Within r2SCAN, TaPtCu (No. 44) is found to have a 5d orbital population per Ta atom (occupied states) of 4.1, an occupied Ta 5d band centre relative to EF of -3.12 eV, a 5d orbital population per Pt atom (occupied states) of 8.9, an occupied Pt 5d band centre relative to EF of -4.45 eV, a 3d orbital population per Cu atom (occupied states) of 9.7 and an occupied Cu 3d band centre relative to EF of -3.54 eV. Within HSE06, CuMnP2Se6 (C2) is found to have a calculated direct band gap of 0.37 eV.